Simulation summary

O5 Pb2 S1 (C2/m, no. 12), ε_biax = +2% in the (001) plane, all other strains zero by PW91 → energy relative to the unstrained cell 2.829 meV/atom, mean in-plane stress, positive in tension 1.593 GPa
Al2 C3 N3 Ti8 (P3m1, no. 156) by PET-OMat-S (machine-learned potential) → shear modulus (Hill average) 128.7 GPa, Young's modulus (Hill average) 311.2 GPa, elastic constant C11 357.2 GPa, elastic constant C12 93.02 GPa, elastic constant C13 92.68 GPa, elastic constant C33 332.5 GPa
hexagonal cadmium(II) sulfide by r2SCAN+rVV10 → calculated band gap 1.59 eV [observed: band gap 2.41 eV (wurtzite, 300 K)]
Hg4GaVO8 (F222), +1.8% shear strain between [001] and [010] by PBE+D3(BJ) (remark: doubtful: the differences between the cells may be largely numerical noise or rounding) → hole mass (harmonic mean over directions) 3.083 m_e
Au1 Cu2 (P-3m1, no. 164), -2% axial strain in the [0001] direction by revPBE → volume 14.7 Å³ per atom
ordered AlP0.2As0.4Sb0.4 (Cm, no. 8) by PBE+D3(BJ) → mean electron effective mass 0.36 electron masses
Bi2 Ge1 S1 Te3, nanosheet, uniaxially strained in-plane by +4.5%, normal to a shortest lattice vector, remaining dimensions unchanged by DFT-LDA (remark: doubtful: the k-points may have missed a band edge, or a crossing of bands) → ionization potential 5.61 eV
thallous chloride (Fm-3m, no. 225), ε = +2.25% along [001], all other strain components zero by GW (G0W0 from PBE) → calculated smallest direct gap 4.040 eV [observed: unstrained TlCl (Pm-3m): smallest direct gap 3.42 eV]